First-principles data

formula & case & method & remark & E(initial) − E(neutral DB) − E(H2, gas) − E(hole at In0.5Ga0.5As VBM) [eV] & E_saddle w.r.t. isolated dangling bond (q = 0) + H2(g) + hole at the In0.5Ga0.5As VB edge [eV] & energy of the final state with respect to the bare neutral dangling bond, a free H2 molecule and a hole at the In0.5Ga0.5As valence band maximum [eV] \\
\hline
As DB with one Al, one Ga and one In back bond near the Al$_{2}$O$_{3}$/As-terminated In$_{0.5}$Ga$_{0.5}$As(001) interface & 1.1 Å into the In0.5Ga0.5As from interface 1, the upper As-terminated (001) face of In0.5Ga0.5As against Al2O3, total charge +1, reaction: As-H + H on an anion → bare As + H2 & HSE & one path at one site in one model; the bonds that change differ from those named; not checked against measurements & -0.50 & 0.54 & -0.24 \\